| compound | symmetry | case | theory | result |
|---|---|---|---|---|
| trigonal Ac$_2$Al$_2$I | P$\bar{3}$m1 | - | r²SCAN+rVV10 | ΔE$_f$ -0.77 eV/atom |
| Tl2HfSe3 | P21/m | - | hybrid DFT (HSE06) | calculated E$_{gap}$ 1.03 eV |
| orthorhombic copper zinc tin selenide (Cu$_2$ZnSnSe$_4$) | Pmm2 | temperature: 600 | scattering in proportion to the density of states in r²SCAN with spin-orbit coupling | thermoelectric power of the undoped compound at 600 K, with relaxation time inversely proportional to the density of states -83 uV/K |
| rhombohedral BaBeSiO$_4$ | R3 | - | DFT (r2SCAN) | density 4.14 g/cm3; atomisation energy per atom 6.31 eV/atom |